First-principles data

DFT-LDA run on ScZrSi4 [F-43m] finished: density of electronic states g(E) within roughly 0.2 eV on either side of the Fermi level = 0.667 states/eV per atom
SG4 run on RbTaF6 [Fm-3m], +2% strain applied along the [001] axis (remark: without LO-TO splitting) finished: maximum zone-center phonon frequency (no LO-TO splitting) = 679 1/cm
hybrid DFT (HSE06) run on Pb2ZnO2I2 [C2/m] finished: calculated band-gap energy = 3.1 eV
CAM-B3LYP run on RuPSe [P21/c] finished: calculated band-gap energy = 3.4 eV
HSEsol run on Ba3AsCl3 [Pm-3m] finished: calculated band-gap energy = 1.6 eV
hybrid DFT (HSE06) run on SnGe3S2Se2 [R3m] finished: calculated E_g (direct) = 0.649 eV
N12-SX run on CsRbLi2ZrSe4 [P2] finished: calculated E_g (direct) = 3.526 eV
hybrid DFT (HSE06) run on Nb2TaMo2 [I4/mmm] finished: density of electronic states g(E) within roughly 0.2 eV on either side of the Fermi level = 0.712 states/eV per atom